Calculated properties

When AgNiO₂ [C2/m, #12] is calculated with r2SCAN+rVV10 (remark: doubtful: a missing or small moment may come from starting with too little spin, or none), the calculated band gap is 0.0 eV.